Simulation summary

formula; space group; case; functional; remark; surface energy γ [J/m^2]
ScPtPdIn; F-43m; (110) surface, 6.9 Å film; BLYP; doubtful: it includes the strain energy of another functional's geometry; 0.76
Ga2Sn2Bi(101); I4/mmm; 7.5 Å thick film; MACE-MPA-0 (machine-learned potential); -; 0.34
Pt2Cu(010); Cmcm; 11.5 Å thick film; PBEsol; -; 2.44
Co5Se8(001); F-43m; 4.8 Å thick film; SevenNet-l3i5 (machine-learned potential); -; 0.21
Hf2Nb3TiC6; C2/m; (100) surface, 4.8 Å film; PBEsol; -; 3.78
HfTi2Ge2; P4/mbm; (101) surface, 12.2 Å film; HSE06; doubtful: it includes the strain energy of another functional's geometry; 2.23
TiPt; P4/mmm; (110) surface, 5.9 Å film; MEAM (force field); -; 2.87
Ge2Si2C(100); Imm2; 7.1 Å thick film; r2SCAN+rVV10; doubtful: it includes the strain energy of another functional's geometry; 1.44
Mg3Hf3Zr(0001); P6_3/m; 4.9 Å thick film; HSE06; doubtful: it includes the strain energy of another functional's geometry; 1.29
HfTa2Ge2(100); P4/mbm; 3.5 Å thick film; HSE06; doubtful: it includes the strain energy of another functional's geometry; 2.52
Heusler ZrNi2Ga; Fm-3m; (110) surface, 10.7 Å film; PET-MAD-S 1.6 (machine-learned potential); -; 1.71
CoPtNi2Si5; P3m1; (11-20) surface, 7.5 Å film; HSE06; doubtful: it includes the strain energy of another functional's geometry; 1.55